First-principles data

At the r2SCAN meta-GGA level, Bi diffusion along the coincidence interface of Cu(111) with bcc Ta(110) (14:10 surface unit cells, twist angle 10.2°, in-plane strain in Ta of 3.1% and -2.7%) (remark: this method missed its lab check; an idealized interface) shows a ΔE_sub of Bi relative to the most stable Bi state there of 0.01 eV and a relative energy of the substitutional Bi–vacancy pair on Cu sites, referenced to the most stable Bi state there of 0.00 eV.
At the r²SCAN on HSE06 geometries level, Au on Si's site next to interstitial Mn in diamond cubic Si in Fd-3m (charge -1, spin 5/2, about C3v symmetry, nucleus: Si with 3 Si at 2.32 Å and 1 Au at 2.33 Å, 4.84 Å from the atom with the most spin) (remark: sensitive to the k-mesh) shows an integrated spin magnetization in the atom's Voronoi volume of -0.011 electrons.
According to HSE06 on r²SCAN geometries, an O atom (bonded to 1 In and 2 Zn; 2.78 Å from the defect) at an O vacancy (charge +2; the missing O was bonded to 2 Ga and 2 Zn; nearest metals Ga at 2.1 Å, Zn at 2.2 Å, Zn at 2.4 Å, Ga at 2.4 Å and Zn at 3.2 Å) in amorphous In-Ga-Zn oxide (In:Ga:Zn = 2:1:3) (remark: such values missed their lab check; a learned potential made the glass) has a ¹⁷O quadrupolar coupling constant C_Q of 5.11 MHz.
At the r²SCAN+rVV10//rev-vdW-DF2 level, Al(iPr-amd)(C2H5)2 adsorbed on Al/Cu-terminated θ-CuAl2(101) (iPr-amd: N,N'-diisopropylacetamidinate) (remark: the same calculation in rev-vdW-DF2 missed its lab check) shows an adsorbate binding energy (negative = attractive) of -1.18 eV and a formation energy referenced to solid Al and gas-phase CH4, NH3 and H2 of 8.22 eV.
At the DFT (PBEsol) level, Hf grain-boundary diffusion in the Σ = 11 (113)[1-10] symmetric tilt GB of FCC Rh (remark: the same calculation in r2SCAN missed its lab check) shows a ΔE_sub of Hf relative to the most stable Hf state there of 0.00 eV and a relative energy of the substitutional Hf–vacancy pair on Rh sites, referenced to the most stable Hf state there of 1.10 eV.
According to r2SCAN meta-GGA, the recoil ejection of Cl from the surface of m-HfO2(-111) bearing 2.3 nm⁻² terminal and 2.3 nm⁻² bridging OH, then dosed with 0.8 nm⁻² HCl (outermost Cl coordinated to 1 Hf of the surface, kicked straight out along the normal, lateral cell area 1.31 nm², 0 K) (remark: on a coarse k-mesh that may miss the band edges) has a calculated band gap Eg of the slab prior to recoil of 4.60 eV.
At the HISS level, Al2O3/Ge(001) interface with a nearby oxygen vacancy (Al2O3/Ge(001) interface 1 (upper Ge face), 0.4 Å into the a-Al2O3, site coordinated by 1 Al and 2 Ge) (remark: one site in one model; includes a wider rearrangement of the stack; the carrier is trapped on other atoms nearby; its rebonding leaves an atom further out short of a bond; not converged with the cell's size; the same calculation in HSE06 missed its lab check) shows a U_eff (q = -1) of -0.93 eV.
At the r²SCAN+rVV10 level, a Sc-on-Al substitution (ScAl) in tetragonal ordered Ga0.5Al0.5Sb in P-4m2, tetragonal (atomically ordered alloy) shows a scandium Bader net charge at a total defect charge of 0 of 1.58 e.
At the rev-vdW-DF2 level, cyclo[C(CHC)CCCHCH] on O-precovered Ru(10-15) (8.9 O per nm²) (surface cell area 1.35 nm²) (remark: the layer rearranges into a higher form than its reference, and a lower one may exist; the search may have missed a lower arrangement of the layer) shows a d_min(C–Ru), adsorbate C to surface Ru of 2.01 angstrom and a longest C-C bond length in the adsorbate of 1.48 angstrom.
At the ωB97M-V/SMD//B3LYP-D4 with no outer waters level, [Ge(C2H2O3)(OH)3]⁻ dissolved in water (trigonal bipyramidal, singlet, ligand bound by 1 alcohol O and 1 carboxyl O; ligand, in any protonation state: glycolate) shows a Wiberg bond index (WBI) of the Ge–O(alcohol) bond to the ligand of 0.67, a Wiberg bond index (WBI) for Ge–O(carboxyl) of 0.40, a min. Ge–O(hydroxo) Wiberg bond order (WBO) of 0.65 and a highest Wiberg bond index (WBI) between Ge and a hydroxide ligand of 0.72.
According to RPBE//r²SCAN+rVV10, a neutral S atom on C's site in C(110):H diamond (1.07 nm² surface cell) (remark: r2SCAN+rVV10 missed its lab check; a carrier lies partly on the slab's underside; its electronic state is in doubt; the reference's carrier lies at the surface, so it depends on that one's depth) has a segregation energy from the fifth atomic plane to the topmost plane (negative means favourable) of -5.89 eV, a third-atomic-layer segregation energy referenced to the fifth atomic layer (negative if exothermic) of -0.66 eV and a segregation energy from the fifth atomic layer to the fourth atomic layer (negative if favourable) of -0.13 eV.
At the binary-encounter-Bethe (BEB) theory on G0W0 levels//ωB97X-D3(BJ) level, gaseous PdH2 (name: palladium dihydride) (remark: not checked against measurements; a species has a lower, rearranged form) shows an electron-impact ionisation rate coefficient for Maxwellian electrons at kT = 2 eV of 2.8e-16 m³/s, an electron-impact ionisation rate coefficient for Maxwellian electrons at kT = 3 eV of 2.1e-15 m³/s, an electron-impact ionisation rate coefficient for Maxwellian electrons at kT = 5 eV of 1.2e-14 m³/s and an electron-impact ionisation rate coefficient for Maxwellian electrons at kT = 10 eV of 5.6e-14 m³/s.
According to r2SCAN meta-GGA, a Be-on-Ga substitution neighboring a Be-on-Ga substitution (BeGa–BeGa) in wurtzite gallium nitride in P63mc, hexagonal (charge -1, Cs symmetry, local vibrational mode: the 4th highest of 9, in a phonon gap) (remark: its lab check passed, but had no case like this) has a ν_harm(¹⁵N) − ν_harm(¹⁴N) for substitution of one N at a distance of 1.77 Å from the defect Be of -4.5 cm⁻¹.
According to rev-vdW-DF2//r²SCAN+rVV10, the etch step (*Ge)GeI3 → *GeI + GeI2(g) (GeI2 leaving; once the site has reacted with 2 HI) on (2×1)-reconstructed Ge(100) surface with each dimer atom capped by a single H (1.28 nm² surface cell) (remark: not checked against measurements; may include the relief of strain in an etched pit) has an energy of reaction to the adsorbed products, before desorption of 0.14 eV.
At the LAK on r²SCAN geometries level, an H atom (of a hydroxyl; nearest O at 0.987 and 1.84 Å; its O has Zn at 1.97 Å (which has 4 O), Zn at 2.04 Å (4 O), Zn at 2.12 Å (5 O)) at interstitial H (charge +1; as a hydroxyl; nearest metals Zn at 2.4 Å, Zn at 2.4 Å, Zn at 2.5 Å, Zn at 2.5 Å and Zn at 2.7 Å) in amorphous ternary oxide containing gallium and zinc in a mole ratio of 1 to 5 (remark: such values missed their lab check, which had only other elements; a learned potential made the glass) shows a C_Q (e²qQ/h) of ²H of 0.226 MHz and a η (EFG) of 0.05.
According to r2SCAN meta-GGA, interstitial Cl (Cl_i) diffusion in hexagonal Ti2AlN (titanium aluminum nitride) in P63/mmc, hexagonal (at the highest saddle for 3D diffusion, Cl coordinated by 3 Ti and 3 Al, host N displaced off lattice sites) has a lower vibrational energy ħω of Cl perpendicular to the migration path (host atoms fixed) of 58 meV and a vibrational quantum of Cl for the higher of two modes orthogonal to the reaction coordinate (rigid host) of 58 meV.